DFT results

[rev-vdW-DF2] ordered WSe0.25Te1.75 (Pm), neutral Se antisite on the Te site (site 4 of 7), relative to the pure elements, supercell of 24 atoms: ΔEf = -0.67 eV
[DFT (PBE)] GeSi7 (Amm2), neutral Si vacancy (site 3 of 5), 32-atom cell, Si-rich (remark: doubtful): ΔEf = 2.86 eV
[vdW-DF2] WRuO4 (P-42_1m), neutral missing W atom, relative to the pure elements, supercell of 24 atoms (remark: doubtful: it includes the strain energy of another functional's geometry): ΔEf = 4.79 eV
[PET-OMat-S (machine-learned potential)] ScZnAlO4 (R3m), neutral Zn vacancy, 28-atom cell, from the pure elements: ΔEf = 5.55 eV
[SevenNet-0 (machine-learned potential)] CdZnO2 (Cm), neutral Zn interstitial, under +3% of biaxial strain in the (10-10) plane (on the ordered crystal's own axes), 36-atom cell, from the pure elements: ΔEf = 0.64 eV
[PET-OMat-S (machine-learned potential)] delta-Al3Ni2 (P-3m1), neutral missing Al atom (11-fold site), 30-atom host supercell, Ni-rich regime: ΔEf = 1.85 eV
[PET-MAD-S 1.6 (machine-learned potential)] hafnium dioxide (HfO2) (Pca2_1), neutral H interstitial, 24-atom host supercell, Hf-rich regime: ΔEf = 1.33 eV
[PET-MAD-S 1.6 (machine-learned potential)] TaNbS2Se2, neutral Se-on-S antisite in a sheet, 36-atom cell, from the pure elements: ΔEf = 0.40 eV
[PET-OMat-S (machine-learned potential)] Si4GeC3 (P-43m), neutral Si antisite on the C site, relative to the pure elements, supercell of 32 atoms: ΔEf = 0.70 eV
[DFT (PBEsol)] Y3TlP4 (Pm-3m), neutral missing P atom (next to 6 Y), relative to the pure elements, supercell of 32 atoms: ΔEf = 3.06 eV
[SevenNet-0 (machine-learned potential)] ordered SrHf0.5Zr0.5O3 (C2/m), neutral Li interstitial, relative to the pure elements, supercell of 30 atoms: ΔEf = 1.80 eV
[DFT (PBEsol)] ordered In0.25Ga0.75As (Amm2), neutral missing In atom, relative to the pure elements, supercell of 32 atoms: ΔEf = 2.80 eV
[PBE+D3] β-Ge3N4 (P63/m), neutral N interstitial, 28-atom cell, Ge-rich (remark: doubtful: it includes the strain energy of another functional's geometry): ΔEf = 4.65 eV
[DFT (PBE)] SrMg2N2 (P-3m1), neutral N vacancy, 30-atom cell, from the pure elements: ΔEf = 3.53 eV
[DFT (PBEsol)] ZrTaC2 (R-3m), neutral missing Ta atom, relative to the pure elements, supercell of 28 atoms (remark: doubtful: it includes the strain energy of another functional's geometry): ΔEf = 7.05 eV
[MS2] LaY3Al8 (P-4m2), neutral La-on-Y antisite (next to 12 Al, 2 La and 2 Y), 24-atom cell, from the pure elements (remark: doubtful: it includes the strain energy of another functional's geometry): ΔEf = 0.05 eV
[DFT (PBEsol)] Fe6PtNi (P4/mmm), neutral Pt antisite on the Ni site, relative to the pure elements, supercell of 32 atoms: ΔEf = -0.17 eV
[DFT (PBEsol)] ordered In0.5Ga0.5AlO3 (R3), neutral O interstitial, relative to the pure elements, supercell of 40 atoms: ΔEf = 2.54 eV
[DFT (r2SCAN)] Sn2Si3C2Ge3 (Cm), neutral Ge-on-Sn antisite (4-fold site), 30-atom cell, from the pure elements (remark: doubtful: it includes the strain energy of another functional's geometry): ΔEf = -0.98 eV
[optB88-vdW] ordered In0.5Ga0.5P (P3m1), neutral missing In atom, relative to the pure elements, supercell of 36 atoms: ΔEf = 3.47 eV
[DFT (PBE)] In3As2Sb (P3m1), neutral In-on-Sb antisite, 24-atom cell, from the pure elements (remark: doubtful: it includes the strain energy of another functional's geometry): ΔEf = 0.98 eV
[MACE-MPA-0 (machine-learned potential)] Ga2AlN3 (P6_3mc), neutral missing N atom (next to 4 Ga), relative to the pure elements, supercell of 48 atoms: ΔEf = 3.41 eV
[optB88-vdW] Ga5Al2Sb7 (Imm2), neutral Li interstitial, relative to the pure elements, supercell of 28 atoms (remark: doubtful: it includes the strain energy of another functional's geometry): ΔEf = -0.02 eV
[DFT (PBEsol)] YAuSn (P6_3mc), neutral Y antisite on the Au site, relative to the pure elements, supercell of 36 atoms: ΔEf = 2.35 eV
[MACE-MPA-0 (machine-learned potential)] NbMo (Cmmm), neutral Nb-on-Mo antisite, under -1.5% of biaxial strain in the (100) plane, 32-atom cell, Nb-rich: ΔEf = 0.07 eV
[SevenNet-l3i5 (machine-learned potential)] Ti8Si7Ge (C2/m), neutral Ti vacancy (site 3 of 3), 32-atom cell, from the pure elements (remark: doubtful: it relaxed to a cell whose proportions differ from the given one's by over 8%): ΔEf = 0.38 eV
[SevenNet-l3i5 (machine-learned potential)] FeCoNi2B4 (Pm), neutral Ni-on-B antisite (site 3 of 4), 32-atom cell, from the pure elements: ΔEf = 1.82 eV
[vdW-DF-C09] cubic antiperovskite Na3OCl, neutral missing O atom, relative to the pure elements, supercell of 40 atoms (remark: doubtful: it includes the strain energy of another functional's geometry): ΔEf = 5.39 eV
[PET-OMAD-S (machine-learned potential)] silicon dioxide (SiO2) (P6_322), neutral missing O atom (site 2 of 2), 36-atom host supercell, Si-rich regime: ΔEf = 1.12 eV
[DFT (PBE)] Hf2AuAl3 (R-3m), neutral Hf-on-Al antisite, 24-atom cell, from the pure elements (remark: doubtful: it includes the strain energy of another functional's geometry): ΔEf = 1.77 eV
[PET-OMat-S (machine-learned potential)] Nb2AsP (Imm2), neutral Cu interstitial, 36-atom cell, from the pure elements: ΔEf = 1.87 eV
[DFT (PBE)] titanium monosilicide (TiSi) (Cmmm), neutral missing Si atom, 32-atom host supercell, Ti-rich regime: ΔEf = 0.83 eV